r²SCAN run on TlAg3Se2 (C2/m, No. 12) finished: hole conductivity effective mass (directional harmonic mean) = 0.348 mₑ